DFT results

r2SCAN+rVV10 predicts that monoclinic Sc4GaN5 in C2/m has a hole effective mass mh* harmonically averaged over directions of 0.451 mₑ.
r²SCAN gives tetragonal ZrWO5 in I4mm (remark: doubtful) a hole effective mass mh* harmonically averaged over directions of 1.609 mₑ.
rev-vdW-DF2 gives orthorhombic WO2Br2 in Pmma (+0.5% uniaxial strain along [100]) a hole effective mass mh* harmonically averaged over directions of 1.175 mₑ, an E_strain of 0.367 meV/atom and a uniaxial stress (tension positive) of 1.052 GPa.
AM05 gives GeSiO4 in P21 (remark: doubtful) a hole effective mass mh* harmonically averaged over directions of 2.529 mₑ.
PBEsol+D3(BJ) gives tetragonal Cs2ClBr in P4/mmm (+3% biaxial strain in the (001) plane) a hole effective mass mh* harmonically averaged over directions of 0.941 mₑ, an E_strain of 7.375 meV/atom and a mean in-plane stress σ∥ (positive = tensile) of 1.187 GPa.
PBE+D3 gives hexagonal K5NaSe3 in P-62m (on the lattice of K5AgSe3) a hole effective mass mh* harmonically averaged over directions of 1.294 mₑ.
PBE predicts that an ultrathin sheet of HfSSe (+3.2% uniaxial strain along a shortest lattice vector, other dimensions held) has a hole effective mass mh* harmonically averaged over directions of 0.201 mₑ, an E_strain of 9.188 meV/atom and a 2D uniaxial stress σ (positive in tension) of 2.254 N/m.
LDA gives AgInCl4 in C2/m (remark: doubtful) a hole effective mass mh* harmonically averaged over directions of 1.907 mₑ.
PBEsol+D3(BJ) predicts that orthorhombic InAlPAs in Pmm2 (+1.5% shear strain between [100] and [001]) has a hole effective mass mh* harmonically averaged over directions of 0.195 mₑ, an E_strain of 0.766 meV/atom and a σ_shear of 0.699 GPa.
LDA gives monoclinic GeSiN2O in Cc (+3% biaxial strain in the (001) plane, other dimensions held) a hole effective mass mh* harmonically averaged over directions of 2.335 mₑ.
PBEsol gives CdHgW2O8 in P2 a hole effective mass mh* harmonically averaged over directions of 1.070 mₑ.
r2SCAN+rVV10 predicts that Al4TeSeS2 in P3m1 has a hole effective mass mh* harmonically averaged over directions of 0.307 mₑ.